DFT results

CaTiIr2Al (I-4m2) by r²SCAN => nearest-neighbour Ir–Al distance 2.53 angstrom, nearest-neighbour Ti–Ir distance 2.53 angstrom, nearest-neighbour Ca–Ir distance 3.17 angstrom